First-principles data

Formula & Space group & Case & Functional & Remark & Result \\
\hline
hexagonal CoMoAs2 & P63/mmc & - & OFR2 & - & density of states within about 0.2 eV of the Fermi level 0.518 states/eV per atom \\
Ge-III (100) surface & - & 5.9 Å film with H-terminated surfaces & optB88-vdW & - & electron affinity 3.89 eV \\
Ca3InN3 & Cmcm & (001) surface, 12.5 Å film & HSE06 & - & theoretical band gap 1.10 eV \\
hexagonal ZrRh3Ge2 & P63/mmc & - & vdW-DF3-opt1 & - & density of states within about 0.4 eV of the Fermi level 0.373 states/eV per atom \\
B2 YRh & Pm-3m & - & r²SCAN & - & density of states within about 0.4 eV of the Fermi level 0.458 states/eV per atom; shear modulus (Hill average) 33.76 GPa; Young's modulus (Hill average) 92.42 GPa; elastic constant C11 153.7 GPa; elastic constant C12 98.88 GPa; elastic constant C44 38.80 GPa \\
tetragonal Pd5AgP & P4/mmm & - & r²SCAN & - & density of states within about 0.4 eV of the Fermi level 0.472 states/eV per atom \\
cubic Hf3VC4 & Pm-3m & tantalum-on-hafnium substitution, 1 out of 12 & r²SCAN & - & density of states within about 0.4 eV of the Fermi level 0.310 states/eV per atom \\
tetragonal YScIn6 & P4/mmm & lead-on-indium substitution (next to 8 In and 4 Y), 1 out of 24 & MS-B86bl & doubtful: it includes the strain energy of another functional's geometry & substitution energy 0.22 eV \\